| formula | case | theory | remark | bulk-to-segregation-site energy difference for the solute, substitutional in bulk CoSi2 as reference (negative = exothermic segregation) [eV] |
|---|---|---|---|---|
| substitutional Al on the Co site at the coincidence-site interface of Si-terminated CoSi2(111) and Ta-terminated WC-structured TaN(0001) | substituting for Co 1.1 Å from the interface plane, one solute atom per 0.86 nm², matched at 7:12 surface cells, rotated by 10.9°, TaN strained by -2.2% and -2.2% | r2SCAN meta-GGA | not checked against measurements; an idealized interface, with no sites tried inside the TaN | -0.49 |